ZrBeAsP (space group Cc)
functional: r2SCAN
density ρ: 4.80 g/cc
cohesive energy: 4.56 eV per atom
DOS at E_F: 0.105 per eV per atom

ordered SrHf0.75Ti0.25O3 (space group Im-3m)
functional: r2SCAN+rVV10
density ρ: 7.00 g/cc
energy relative to the most stable decomposition products: 43 meV per atom
cohesive energy: 6.97 eV per atom

HfTa2Te6 (space group C2/m)
functional: r2SCAN+rVV10
density ρ: 8.53 g/cc
energy relative to the most stable decomposition products: 41 meV per atom
cohesive energy: 4.84 eV per atom
DOS at E_F: 0.51 per eV per atom

Mg13In3 intermetallic (space group Amm2)
functional: r2SCAN
density ρ: 3.02 g/cc
energy relative to the most stable decomposition products: 37 meV per atom
cohesive energy: 1.89 eV per atom
DOS at E_F: 0.34 per eV per atom

PrAsTe (space group Pnma)
functional: r2SCAN+rVV10
density ρ: 6.89 g/cc
energy relative to the most stable decomposition products: -75 meV per atom

GdMg3Ni8 intermetallic (space group R3m)
functional: r2SCAN
density ρ: 7.20 g/cc
energy relative to the most stable decomposition products: 15 meV per atom
cohesive energy: 4.09 eV per atom
DOS at E_F: 0.85 per eV per atom

CsSc(SeO3)2 (space group P63mc)
functional: r2SCAN+rVV10
density ρ: 4.24 g/cc
energy relative to the most stable decomposition products: 12 meV per atom
cohesive energy: 4.68 eV per atom

β-V4As3
functional: r2SCAN
density ρ: 6.54 g/cc
energy relative to the most stable decomposition products: -4 meV per atom
cohesive energy: 4.52 eV per atom
DOS at E_F: 0.42 per eV per atom